{"formula": "NH₂/NH-terminated β-Si₃N₄(0001) with 6.0 NH₂ nm⁻² and 6.0 NH nm⁻²", "case": "N atom (in a molecule with no bond to the surface; bonded to C and Mo; one of 2 alike) of intact adsorbed Mo(NtBu)2(NMe2)2, surface coverage 0.67 nm⁻²", "xc": "r2SCAN ΔSCF on r2SCAN+rVV10 geometries", "remark": "its lab check passed, but had no case like this", "core-level N 1s binding energy (from the vacuum level of the adsorbate-free surface, calibrated to one measured line) [eV]": 401.51, "core-level N 1s binding-energy shift (relative to the substrate's own line) [eV]": 1.09, "initial-state part of the N 1s shift (relative to the substrate's own line) [eV]": 1.62, "final-state (screening) part of the N 1s shift (relative to the substrate's own line) [eV]": -0.53}
{"formula": "hydroxylated monoclinic ZrO2(-111), with 4.5 bridging OH per nm²", "case": "N atom (bonded to H, C and Si; accepting an H bond from O) of intact adsorbed SiH2(NHtBu)2, coverage 0.75 per nm²", "xc": "HSE06 ΔSCF on r2SCAN+rVV10 geometries", "remark": "its lab check passed, but had no case like this; a bond of the surface opens", "core-level N 1s binding energy (from the vacuum level of the adsorbate-free surface, calibrated to one measured line) [eV]": 402.85}
{"formula": "bare W(110) slab", "case": "N atom (in C12H30MoN4; bonded to 2 C and Mo) of reacted Mo(NtBu)2(NMe2)2 (split into C10H24MoN3 (on W) and C2H6N (on W)), surface coverage 0.67 nm⁻²", "xc": "PBEsol ΔSCF on r2SCAN+rVV10 geometries", "remark": "its lab check passed, but had no case like this; other products may be lower", "core-level N 1s binding energy (from the Fermi level, calibrated to one measured line) [eV]": 397.99}
{"formula": "bare (101̄0) face of GaN", "case": "surface N atom (bonded to 3 Ga, and to Si of the adsorbate; level with the adsorbate-free surface's top heavy atom; one of 2 alike) beside reacted Si2H6 (split into H4Si2 (on N) and 2 × H (on Ga)), surface coverage 1.01 nm⁻²", "xc": "HSE06 ΔSCF on r2SCAN+rVV10 geometries", "remark": "its lab check passed, but had no case like this; other products may be lower", "core-level N 1s binding energy (from the vacuum level of the adsorbate-free surface, calibrated to one measured line) [eV]": 402.44, "core-level N 1s binding-energy shift (relative to the substrate's own line) [eV]": 0.65}
{"formula": "bare Cu(100) slab", "case": "N atom (bonded to O, and to 4 Cu of the surface) of intact adsorbed NO, surface coverage 0.99 nm⁻²", "xc": "r2SCAN ΔSCF on r2SCAN+rVV10 geometries", "core-level N 1s binding energy (from the Fermi level, calibrated to one measured line) [eV]": 399.16}
{"formula": "bare (101̄0) face of AlN", "case": "surface N atom (bonded to 3 Al, and to N of the adsorbate; 0.1 Å below the adsorbate-free surface's top heavy atom) beside intact adsorbed N2O, surface coverage 1.08 nm⁻²", "xc": "PBEsol ΔSCF on r2SCAN+rVV10 geometries", "remark": "its lab check passed, but had no case like this", "core-level N 1s binding energy (from the vacuum level of the adsorbate-free surface, calibrated to one measured line) [eV]": 402.80, "core-level N 1s binding-energy shift (relative to the substrate's own line) [eV]": 1.44}
{"formula": "Ir(111), with a quarter layer of O in fcc hollows (2×2)", "case": "N atom (bonded to 2 C and Si, and to Ir of the surface) of intact adsorbed SiH3(NMe2), coverage 0.98 per nm²", "xc": "r2SCAN ΔSCF on r2SCAN+rVV10 geometries", "remark": "its lab check passed, but had no case like this; at best metastable, as a reacted form is lower", "core-level N 1s binding energy (from the Fermi level, calibrated to one measured line) [eV]": 399.07}
{"formula": "hydroxylated anatase TiO2(001), with 4.7 terminal OH per nm²", "case": "N atom (bonded to H and 2 C, and to Ti of the surface) of intact adsorbed HNMe2, coverage 0.78 per nm²", "xc": "r2SCAN ΔSCF on r2SCAN+rVV10 geometries", "remark": "the real surface's full reconstruction is left out; at best metastable, as a reacted form is lower", "core-level N 1s binding energy (from the vacuum level of the adsorbate-free surface, calibrated to one measured line) [eV]": 405.45}
{"formula": "bare Ru(0001) slab", "case": "N atom (bonded to C and Ta, and to Ru of the surface) of intact adsorbed Ta(NtBu)(NEt2)3, surface coverage 0.63 nm⁻²", "xc": "PBEsol ΔSCF on r2SCAN+rVV10 geometries", "remark": "its lab check passed, but had no case like this", "core-level N 1s binding energy (from the Fermi level, calibrated to one measured line) [eV]": 396.98}
{"formula": "hydroxylated (001) surface of monoclinic HfO₂ with 7.6 bridging OH groups per nm²", "case": "N atom (in C8H25N4Sn; bonded to 2 C and Sn; accepting an H bond from O) of reacted Sn(NMe2)4 (turned into C8H25N4Sn (with H from the slab, on Hf and O)), surface coverage 0.95 nm⁻²", "xc": "r2SCAN ΔSCF on r2SCAN+rVV10 geometries", "remark": "its lab check passed, but had no case like this; other products may be lower", "core-level N 1s binding energy (from the vacuum level of the adsorbate-free surface, calibrated to one measured line) [eV]": 403.31}
{"formula": "amorphous SiO2 with 4.1 F per nm²", "case": "N atom (bonded to 2 H and C, and to Si of the surface; donating an H bond to O) of intact adsorbed (3-aminopropyl)triethoxysilane, coverage 0.69 per nm²", "xc": "r2SCAN ΔSCF on r2SCAN+rVV10 geometries", "remark": "its lab check passed, but had no case like this; one small patch, and a learned potential made the glass; the surface is metastable, as it has a lower form", "core-level N 1s binding energy (from the vacuum level of the adsorbate-free surface, calibrated to one measured line) [eV]": 406.26}
{"formula": "Si(100)-(2×1) with two F atoms per dimer, one at each end", "case": "N atom (in H8NSi3; bonded to 3 Si) of reacted trisilylamine (split into FH8NSi3 (with F from the slab, with no bond to the surface) and H (on Si)), surface coverage 0.85 nm⁻²", "xc": "r2SCAN ΔSCF on r2SCAN+rVV10 geometries", "remark": "its lab check passed, but had no case like this; other products may be lower", "core-level N 1s binding energy (from the vacuum level of the adsorbate-free surface, calibrated to one measured line) [eV]": 403.69}
{"formula": "Ge(100)-(2×1) slab with one OH at the same end of every dimer in a row and one H at the opposite end", "case": "N atom (in F2N; bonded to 2 F, and to Ge of the surface) of reacted NF3 (split into F2N (on Ge) and F (on Ge)), surface coverage 0.78 nm⁻²", "xc": "HSE06 ΔSCF on r2SCAN+rVV10 geometries", "remark": "other products may be lower; less sure, as electrons probably drifted into a level that the hole pulls down", "core-level N 1s binding energy (from the vacuum level of the adsorbate-free surface, calibrated to one measured line) [eV]": 407.19}
{"formula": "clean (101̄0) surface of wurtzite ZnO", "case": "N atom (in C4H12NSi; bonded to 2 C and Si, and to Zn of the surface) of the adsorbed product of the step SiH2(NEt2)2 → SiH2(NEt2)* + NEt2*, surface coverage 0.75 nm⁻²", "xc": "HSE06 ΔSCF on r2SCAN+rVV10 geometries", "remark": "its lab check passed, but had no case like this; the product may have lower forms", "core-level N 1s binding energy (from the vacuum level of the adsorbate-free surface, calibrated to one measured line) [eV]": 404.72}
{"formula": "bare (110) face of NiAl", "case": "N atom (in a molecule with no bond to the surface; bonded to 2 C and Ta; N-C 1.45 Å, N-Ta 1.97 Å) of intact adsorbed Ta(NMe2)5, surface coverage 1.08 nm⁻²", "xc": "r2SCAN ΔSCF on r2SCAN+rVV10 geometries", "remark": "its lab check passed, but had no case like this; the hole is probably overscreened in this small cell; a charge-transfer final state, so the main line may lie higher", "core-level N 1s binding energy (from the Fermi level, calibrated to one measured line) [eV]": 398.77}
{"formula": "bare Mo(110) slab", "case": "N atom (in C4H12N2Ti; bonded to 2 C and Ti, and to Mo of the surface) of the adsorbed product of the step Ti(NMe2)3* → Ti(NMe2)2* + NMe2* (earlier: Ti(NMe2)4 dissociates at its bond to NMe2), surface coverage 0.89 nm⁻²", "xc": "RPBE ΔSCF on r2SCAN+rVV10 geometries", "remark": "its lab check passed, but had no case like this; the product may have lower forms", "core-level N 1s binding energy (from the Fermi level, calibrated to one measured line) [eV]": 398.55}
{"formula": "hydroxylated α-Al2O3(0001), with 15.3 bridging OH per nm²", "case": "N atom (bonded to C and Ta; accepting an H bond from O) of intact adsorbed Ta(NtBu)(NMe2)3, coverage 0.73 per nm²", "xc": "r2SCAN ΔSCF on r2SCAN+rVV10 geometries", "remark": "its lab check passed, but had no case like this", "core-level N 1s binding energy (from the vacuum level of the adsorbate-free surface, calibrated to one measured line) [eV]": 400.77}
{"formula": "amorphous HfO2 between TiN(001) electrodes", "case": "added N atom (bonded to 3 Hf at 2.09 to 2.14 Å and 1 Ti at 2.11 Å; 2.2 Å into the amorphous HfO2 from the electrode's outer plane) at interstitial N (2.2 Å into the amorphous HfO2 from the electrode's outer plane) in a stack", "xc": "LAK ΔSCF on r2SCAN geometries", "remark": "atoms' shifts narrowly missed their lab check; one small model of the interface; the stack has a lower, rebuilt form; includes a wider rearrangement of the stack", "core-level N 1s binding energy (from the Fermi level, calibrated to one measured line) [eV]": 396.34, "core-level N 1s binding-energy shift (relative to the mean line inside the electrode without the defect) [eV]": -0.72}
{"formula": "bare Pt(111) slab", "case": "N atom (in H3NSi3; bonded to 3 Si, and to Pt of the surface) of reacted trisilylamine (split into H3NSi3 (on Pt) and 6 × H (on Pt)), surface coverage 0.94 nm⁻²", "xc": "PBEsol ΔSCF on r2SCAN+rVV10 geometries", "remark": "its lab check passed, but had no case like this; other products may be lower", "core-level N 1s binding energy (from the Fermi level, calibrated to one measured line) [eV]": 397.22}
{"formula": "distorted cubic TaN(100) without adsorbates", "case": "N atom (bonded to 2 C and Zr, and to Ta of the surface; N-C 1.47 to 1.48 Å, N-Zr 2.18 Å, N-surface Ta 2.34 Å) of intact adsorbed Zr(NEtMe)4, surface coverage 0.65 nm⁻²", "xc": "PBEsol ΔSCF on r2SCAN+rVV10 geometries", "remark": "its lab check passed, but had no case like this; the thin slab distorts; the surface is metastable, as it has a lower form; the slab is probably too thin, so it may be 0.4 eV off; the hole is probably overscreened in this small cell", "core-level N 1s binding energy (from the Fermi level, calibrated to one measured line) [eV]": 399.60, "core-level N 1s binding-energy shift (relative to the substrate's own line) [eV]": 0.96}
{"formula": "bare (100) face of MgO", "case": "N atom (bonded to 2 C and Sn) of intact adsorbed Sn(NMe2)4, surface coverage 0.71 nm⁻²", "xc": "HSE06 ΔSCF on r2SCAN+rVV10 geometries", "remark": "its lab check passed, but had no case like this", "core-level N 1s binding energy (from the vacuum level of the adsorbate-free surface, calibrated to one measured line) [eV]": 402.18}
{"formula": "amorphous HfO₂/amorphous InGa₃Zn₂O₈ heterostructure", "case": "added N atom (bonded to 2 Ga at 1.87 to 1.88 Å, 1 Zn at 2.02 Å and 1 In at 2.17 Å; 6.3 Å into the amorphous InGa3Zn2O8 from the interface) at N on O's site with added H (charge 0; 4.9 Å into the amorphous InGa3Zn2O8 from the interface) in a stack", "xc": "r2SCAN ΔSCF on HSE06 geometries", "remark": "atoms' shifts narrowly missed their lab check; one small model of the interface; includes a wider rearrangement of the stack", "core-level N 1s binding energy (from the valence band maximum of amorphous InGa3Zn2O8, calibrated to one measured line) [eV]": 395.24}
{"formula": "bare β-Ga2O3(010)", "case": "N atom (in C2H6N; bonded to 2 C, and to 2 Ga of the surface) of the adsorbed product of the step Hf(NMe2)4 → Hf(NMe2)3* + NMe2*, coverage 0.73 per nm²", "xc": "PBEsol ΔSCF on r2SCAN+rVV10 geometries", "remark": "its lab check passed, but had no case like this; the surface is metastable, as it has a lower form; the product may have lower forms", "core-level N 1s binding energy (from the vacuum level of the adsorbate-free surface, calibrated to one measured line) [eV]": 405.04}